Calculated properties

DFT (r2SCAN) run on amorphous InGaZnO4, Zn atom (bonded to 5 O; 3.73 Å from the defect) at an O vacancy (charge +2; the missing O was bonded to 1 In, 1 Ga and 2 Zn; nearest metals Ga at 2.0 Å, Zn at 2.1 Å, Zn at 2.2 Å, In at 2.4 Å and Ga at 3.5 Å) (remark: such values missed their lab check; a learned potential made the glass) finished: quadrupole coupling C_Q of ⁶⁷Zn = -21.3 MHz, field-gradient asymmetry η = 0.64